Calculated properties

amorphous InGaZnO4 of low density (5.24 g/cm³), O atom (of a hydroxyl; neighbours In at 2.13 Å (which has 5 O), In at 2.19 Å (6 O); H at 0.987 Å; 0.99 Å from the defect) at interstitial H (charge +1; as a hydroxyl; nearest metals In at 2.6 Å, In at 2.6 Å, In at 2.9 Å, Ga at 3.1 Å and In at 3.1 Å)
functional: r²SCAN
remark: such values missed their lab check; a learned potential made the glass
¹⁷O C_Q: 6.65 MHz
asymmetry ηQ of the quadrupole coupling tensor: 0.57